amorphous SiO2 surface bearing 4.1 OH per square nanometre, etch step (*O)2Si(OH)2 + HF(g) + HF(g) → (*O)SiF(OH)2 + *OH + HF(g) (HF breaking the Si-O back bond, with a second HF as the proton's relay), at a site where one Si atom starts bonded to O at 1.60, O at 1.63, O at 1.64, O at 1.64 Å, 1.45 nm² cell by r2SCAN+rVV10 (remark: not checked against measurements; a better way to the gas may need less; one patch of a glass that a learned potential made; one site of one small amorphous model; the surface is metastable, as it has a lower form) → desorption energy of the gaseous product 0.33 eV